DFT results

Ti2AgCu (P4mm) by DFT (r2SCAN) => volume 15.5 Å³ per atom
Zr3NbN4 (Pm-3m) by DFT-PBEsol (remark: doubtful: the cell and its end members may not have kept one structure) => energy of mixing from ZrN and NbN in the Fm-3m structure 12.80 meV/atom
Cd3In2GaAs3S3 (Cm) by BEEF-vdW (remark: doubtful: it includes the strain energy of another functional's geometry) => formation energy -0.45 eV per atom
Sn3S5Se (P31m), -1.5% biaxial strain in the (0001) plane by r²SCAN+D3(BJ) => calculated smallest direct gap 1.929 eV
YZrF6 (Fm-3m), +1.5% uniaxial strain along [110], other dimensions held by hybrid DFT (HSE06) (remark: without LO-TO splitting) => highest zone-center phonon frequency 544 cm⁻¹
BaCaAgBi (F-43m) by DFT (r2SCAN) => lowest optical phonon at the zone centre (negative if imaginary) 53.94 cm⁻¹
Ba2SrSnO (P4/mmm) by DFT (r2SCAN) => density 5.321 g/cm³, mean distance to the nearest neighbour 2.895 Å, lattice constant a 5.426 Å, lattice constant c 5.267 Å, mean distance from Ba to its 2 nearest neighbours 2.713 Å, mean distance from Sr to its 2 nearest neighbours 2.633 Å
LaZrPt2Ge2 (P-3m1) by hybrid DFT (HSE06) => density of states within about 0.2 eV of the Fermi level 0.325 states/eV per atom, shear modulus (Hill average) 57.85 GPa, Young's modulus (Hill average) 150.9 GPa, elastic constant C11 257.6 GPa, elastic constant C12 112.1 GPa, elastic constant C13 73.61 GPa
LiSrCuF6 (P312), +2.25% uniaxial strain along [1-100], other dimensions held by WC => largest spin moment on one atom 1.113 μB
platinum (Pt) (Fm-3m), +3% uniaxial strain along [001] by MEAM (force field) => energy relative to the unstrained cell 6.403 meV/atom, uniaxial stress, positive in tension 4.695 GPa
MgCuO2 (Cmme), -3% uniaxial strain along [010] by PBEsol+U => density of states within about 0.2 eV of the Fermi level 0.238 states/eV per atom
Y2CuAl3 (P3m1) by hybrid DFT (HSE06) => density of states within about 0.2 eV of the Fermi level 0.314 states/eV per atom
bismuth dioxide (BiO2) (C2/c), -1.6% uniaxial strain along [100] by hybrid DFT (HSE06) (remark: doubtful: this method may have relaxed the cell to another structure than the given one; without LO-TO splitting) => highest zone-center phonon frequency 702 cm⁻¹
potassium niobate (KNbO3) (P4mm), -4.5% uniaxial strain along [001] by DFT-PBEsol => lowest optical phonon at the zone centre (negative if imaginary) -231.3 cm⁻¹
MoPbO2 (C2/m) by hybrid DFT (HSE06) => net magnetic moment 0.00 μB per atom
Sc6Bi3TeSe2 (C2/m) by DFT-PBEsol => density of states within about 0.4 eV of the Fermi level 0.519 states/eV per atom, shear modulus (Hill average) 39.92 GPa, Young's modulus (Hill average) 101.2 GPa, Poisson's ratio (Hill average) 0.268, longitudinal speed of sound in a polycrystal 4.256 km/s, transverse speed of sound in a polycrystal 2.397 km/s